Computed values

r2SCAN predicts that titanium diffusion along the Σ5 (210)[001] symmetric tilt grain boundary in fcc copper (remark: this method missed its lab check; may depend on the cell's width) has a change in diffusion activation energy from bulk to boundary (direction of lowest activation energy) of -0.84 eV and a Q_gb,min − Q_bulk + E_seg of -1.23 eV.
r²SCAN on HSE06 geometries gives Ir incorporated on the Hf sublattice in baddeleyite-type HfO2 (charge -2, spin 1/2, about C1 symmetry, nucleus: Hf with 7 O at 2.04 to 2.30 Å, 3.59 Å from the atom with the most spin) (remark: this charge is never the stable one) a Voronoi atomic spin population ρ of 0.008 electrons.
RPBE//rev-vdW-DF2 predicts that the reaction Sc(Me-amd)Cp2* → Sc(cyclo[CCHCHCHCH])(Me-amd)(Cp)* + H* on Al/Sc-terminated Al3Sc(111) precovered with 2.0 (Cp) per nm² (2.03 nm² cell, Me-amd: N,N'-dimethylacetamidinate) (remark: any barrier to entering the layer is left out) has a transition-state energy referenced to the vapour-phase reactant of 2.19 eV.
r2SCAN predicts that an O atom (bonded to 1 In and 2 Ga; 3.86 Å from the defect) at interstitial H (charge +1; as a hydroxyl; nearest metals Ga at 2.4 Å, Ga at 2.4 Å, Ga at 2.8 Å, Zn at 3.0 Å and Ga at 3.1 Å) in a-In–Ga–Zn–O with cation ratio In:Ga:Zn = 1:4:1 (remark: not checked against measurements; a learned potential made the glass; without the cell's charged background, about 0.2 eV higher per unit of positive charge; with the core hole its sign may differ) has an O 1s binding energy shift in the initial-state approximation, relative to the O mean in the pristine film of -0.11 eV and an initial-state O 1s core-level binding energy shift relative to the same atom in the defect-free structure of 0.11 eV.
optB88-vdW//rev-vdW-DF2 predicts that AlH(CH3)2* → AlH(CH3)* + CH3* on Al-terminated Al3Ti(110) with 17.1 preadsorbed Al atoms/nm² (1.4 nm² cell) (remark: the same calculation in rev-vdW-DF2 missed its lab check on clean surfaces' barriers; the barrier may be too high, as the path starts above the reactants' lowest state) has an E_a from the adsorbed reactant of 0.47 eV, an E_a of the reverse step, with the products adsorbed apart as the reference of 0.23 eV and a transition-state energy referenced to the vapour-phase reactant of -0.77 eV.
PBEsol ΔSCF on r²SCAN+rVV10 geometries predicts that a Ru atom (in C14H17Ru; bonded to 7 C, and to 3 Ta of the surface) of reacted Ru(EtCp)2 (split into C14H17Ru (on Ta) and H (on Ta)) on clean Ta(110) (coverage 0.81 per nm²) (remark: its lab check passed, but had no case like this; its calibration, in a metal, may not carry over; other products may be lower; less sure for a transition metal in a compound) has a BE(Ru 3d5/2) relative to the Fermi edge with single-line experimental calibration of 279.64 eV.
rev-vdW-DF2 on r²SCAN+rVV10 geometries predicts that the reaction Hf-O + HBr → Hf-Br + H-O of one molecule with one Hf-O bond in amorphous HfSiO4 (at one 1.95 Å bond picked for a low product, with the attacked Hf bonded to 6 O, and the leaving O to 2 Hf at an angle of 107° to the bond) (remark: the same calculation in r2SCAN+rVV10 missed its lab check on reaction energies; a learned potential made the glass; other bonds change too; the search is unsure in glasses with a metal; the molecule splits at another bond first; the attacked bond doesn't fully break) has a ΔE_r with respect to the isolated gas molecule and the empty glass host (exothermic if < 0) of -1.06 eV.
LDA on r²SCAN+rVV10 geometries predicts that c-CeO2(100) (fluorite, Fm-3m, free-standing slab, 6 cation layers) (in-plane lattice relaxed, with areas as cut, bare) (remark: not checked against measurements) has an E_surf (mean of both faces) of 1.74 J m⁻², a ΔE relative to bulk Fm-3m fluorite of 533.6 meV per cation and a magnitude of the vacuum-level step across the film of 0.00 eV.
r²SCAN on HSE06 geometries gives the complex formed by O incorporated on the As sublattice and S incorporated on the As sublattice in ZB AsGa (charge +1, spin 1/2, about Cs symmetry, nucleus: Ga with 2 As at 2.48 Å and 1 S at 2.50 Å, with the most spin) (remark: this charge is never the stable one; the isotropic part lacks core polarization; in a test radical the isotropic part was over 25% off the all-electron value) a ⁶⁹Ga isotropic hyperfine coupling of 2490 MHz and a ⁶⁹Ga anisotropic hyperfine parameter b (A∥ = a + 2b) of 76.4 MHz.
ωB97X-D3(BJ) gives the transition state of the gas-phase protolysis MoO2F2 + (CH3)2NNH2 → MoO2(CH3N(CH3)NH)F + HF (singlet path) a H···F separation in the nascent bond of 1.14 Å and a Mayer bond order (MBO) of the H–F bond being formed of 0.52.
PBEsol ΔSCF on r²SCAN+rVV10 geometries gives a C atom (bonded to 2 H, N and C; one of 2 alike) of intact adsorbed SiH3(NEt2) on clean (010)-oriented NiSi surface (Pnma convention, b shorter than a and c) (coverage 0.89 per nm²) (remark: its lab check passed, but had no case like this; the thin slab distorts; the surface is metastable, as it has a lower form) a BE(C 1s) relative to the Fermi edge with single-line experimental calibration of 285.92 eV.
HSE06-D3(BJ)//r²SCAN+rVV10 predicts that the etch step (*N)ZrF3 + HCl(g) → *NH + ZrClF3(g) (HCl breaking the last Zr-N back bond; once the site has reacted with 2 HF; Zr in place of the reacting Si atom; the site also has a dative bond to *NH2) on β-Si3N4(0001) with surface group densities of 6.0 nm⁻² for NH2 and 6.0 nm⁻² for NH (1.50 nm² cell) has a calculated gap between the highest occupied and lowest unoccupied levels of the thin slab before reaction, including surface states of 4.68 eV, a slab HOMO energy vs. vacuum before the reaction step of -5.69 eV, a vacuum-aligned LUMO level of the starting slab of -1.01 eV, a calculated thin-slab band gap including surface states after the reaction step and removal of any gaseous product of 4.17 eV, a highest occupied orbital energy ε_HOMO of the slab relative to E_vac (post-step, any volatile product removed) of -4.90 eV and a vacuum-referenced energy of the slab's lowest unoccupied state after reaction and desorption of any volatile product of -0.73 eV.
r2SCAN predicts that cubic Al2Pt (space group Fm-3m, No. 225) (fluorite-type structure, in shear on (110) along [1-10], other stresses relaxed) (remark: this method missed its lab check; in r2SCAN an instability sets in before the peak; the crystal gives way abruptly) has an ideal shear strength (first maximum of the true stress) of 19.8 GPa.
rev-vdW-DF2 gives the band of the O-H stretch of weakly hydrogen-bonded OH bonded to two Al (the higher in wavenumber of 2 such; one mode per cell) at the reacting site before the step O-SiMe3* + Al2Me6 → O-Al2Me5* + SiMe4 (earlier: SiMe3(NMe2) binds at O-H and loses NMe2 as HNMe2) on hydroxylated α-Al2O3(0001) surface with 15.3 bridging OH groups per nm² (1.4 nm² cell) (remark: not checked against measurements) an infrared intensity I_⊥ (per cell, field perpendicular to the surface plane) of 54 km/mol.
RPBE//rev-vdW-DF2 predicts that the Al(CH3)2–H bond-breaking step AlH(CH3)2* → Al(CH3)2* + H* on Al-terminated Al3Ta(110) with 8.6 CH3 nm⁻² preadsorbed (1.4 nm² cell) (remark: the layer has a lower arrangement that the search missed; the layer rearranges into a higher form than its reference, and a lower one may exist; it binds differently on the clean surface) has a ΔE_a,app (covered − clean), with gas-phase reference states of 3.07 eV.
DLPNO-CCSD(T)/CBS//B3LYP-D4 plus ωB97M-V/SMD solvation predicts that aqueous-phase HO2⁻ oxidation of the Si-H bond, with SiH(NH2)2-H as a cluster model of hydrogen-rich nitride or polysilazane (3 further explicit waters, etchant at 1 mol/L, multistep oxidation) (remark: this method missed its lab check; the change with temperature is unreliable; probably overstates the barrier, as another protonated group would leave first) has a log10 k (Eyring, per bond, k in s⁻¹, 80 °C, 1 M etchant) of 1.4.
BEEF-vdW on rescaled rev-vdW-DF2 geometries predicts that outdiffusion of fluorine at the PtSi(011) surface with Si termination (axes b < a < c, the most weakly bound atom of an adsorbed layer of 5.1 F atoms/nm² (4 per cell), with the others left on the surface, from its most stable site up to 2.37 Å deep to that on the surface) (remark: not checked against measurements; the saddle leads to a state with a displaced host atom) has an overall activation energy (no ZPE) of 1.20 eV.
rev-vdW-DF2//r²SCAN+rVV10 predicts that the reaction Cl(g) → Cl(surface) on Si0.5Ge0.5(100) with the buckled-dimer p(2×2) reconstruction, originally bare, with an adsorbed Cl density of 4.9 atoms nm⁻² (1.23 nm² cell) (remark: r2SCAN+rVV10 missed its lab check on metals; one random arrangement of the alloy) has a cumulative average reaction energy up to this coverage, starting from zero of -3.70 eV.
DD-PBE0 on HSE06 geometries gives the complex formed by N incorporated on the O sublattice and a Mg vacancy in cubic MgO (space group Fm-3m, No. 225) (charge 0, spin 1/2, about Cs symmetry, nucleus: Mg with 5 O at 2.01 to 2.09 Å, 2.82 Å from the atom with the most spin) (remark: this charge is never the stable one) a C_Q(²⁵Mg) of 9.73 MHz and a Voronoi atomic spin population ρ of 0.007 electrons.
PBEsol on rescaled r²SCAN geometries predicts that interstitial N paired with Cu substituting for Mo in cubic Mo (space group Im-3m, No. 229) (108-site supercell, 2.49 Å apart, sharing 2 host neighbours, N beside 5 Mo) (remark: not checked against measurements; the interaction reaches far, so further shells and periodic images may matter) has a binding energy E_b (positive values indicate an attractive interaction) of 0.032 eV.
PBEsol + Kubo-Greenwood predicts that randomly placed Ru atoms on Ir sites in Ir (space group Fm-3m) (12.0 per 100 lattice sites, atoms at rest, averaged over directions) (remark: spin-orbit coupling, which is left out, would probably raise it) has a residual (zero-temperature) resistivity of 1.6 uOhm cm and a residual resistivity per unit defect concentration of 0.13 μΩ cm per % of sites.
HSE06 predicts that Zn on C's site in C (space group Fd-3m) (charge 0, spin 1, about C2v symmetry, nucleus: C with 4 C at 1.50 to 1.56 Å, 1.5 Å from the atom with the most spin, mean of 2 alike) has a smallest-magnitude principal value of the ¹³C hyperfine tensor of -3.72 MHz, a middle principal component of the carbon-13 HFC tensor (ordered by magnitude) of -6.94 MHz, a largest-magnitude principal value of the ¹³C hyperfine tensor of -8.23 MHz and a core spin-polarisation contribution to the ¹³C Fermi contact term of -0.34 MHz.
HSE06 predicts that H interstitial impurity inside a free-standing octahedral (1T) ZrSe2 monolayer (remark: depends on the cell's size; the same atoms are lower as another defect; not checked against measurements) has a binding energy of the free neutral atom to the sheet (positive if bound) of 0.70 eV.
r²SCAN ΔSCF gives Cd on Ga's site in CuAu-I ordered InGaAs2 (space group P-4m2) (In and Ga in alternate (001) planes (the real alloy is mostly random), charge -1, atom: Ga with 4 As at 2.42 to 2.49 Å, 4.2 Å from the defect) (remark: such values missed their lab check, which had only other elements; one k-point can split like atoms by about 0.3 eV) a ΔBE(Ga 2p) vs. defect-free bulk of -0.27 eV, an initial-state contribution to the Ga 2p core-level shift relative to the perfect crystal of -0.27 eV and a screening contribution to the Ga 2p binding-energy shift with respect to the pristine crystal of 0.00 eV.